Calculated properties

formula & symmetry & functional & magnetic moment per atom [Bohr magnetons per atom] \\
\hline
Ba$_{8}$InAl$_{2}$ & Immm, #71 & DFT-r2SCAN & 0.10 \\
Ta2V3Mn & R-3m & DFT-r2SCAN & 0.00 \\
MnCo6As4 & P-6m2 & DFT-r2SCAN & 0.68 \\
VNi4Pd3 & I4/mmm & DFT-r2SCAN & 0.04 \\
Co$_{2}$SbTe$_{3}$ & Pm, #6 & DFT-r2SCAN & 0.17 \\
CdRhF$_{6}$ & R-3, #148 & DFT-r2SCAN & 0.12 \\
Hg₂RuF₆ (mercury ruthenium fluoride) & C2/m, No. 12 & r2SCAN+rVV10 & 0.00 \\
ZrAtBr$_{2}$ & Ama2, #40 & r2SCAN+rVV10 & 0.00 \\
CaLaNi10 & Pmmm & DFT-r2SCAN & 0.35 \\
NaYbP$_{2}$S$_{6}$ & P-1, #2 & DFT-r2SCAN & 0.10 \\
BaGeMoO$_{5}$ & C2/c, #15 & r2SCAN+U & 0.00 \\
Zr$_{3}$Fe$_{8}$Sn & R3m, #160 & DFT-r2SCAN & 1.33 \\
Mn$_{3}$Pd$_{3}$Pt$_{2}$ & Cmmm, #65 & DFT-r2SCAN & 0.52 \\
LiFeInF6 & P42nm & r2SCAN+U & 0.00 \\
TiNi6Cu & P4/mmm & DFT-r2SCAN & 0.23 \\
CoGa & C2/m & DFT-r2SCAN & 0.00 \\